## decomposition of surface-bound SiH₂I₂ to surface-bound SiH₂I and iodine adatom on Mo(110)
r²SCAN+rVV10//rev-vdW-DF2 results
remark: the same calculation in rev-vdW-DF2 missed its lab check; it probably has a faster way to split; no saddle, as the path falls straight to the products; a reactant or product has no intact minimum; further bonds break past the saddle
E_max(proposed path) − E(gas-phase reactant): -4.26 eV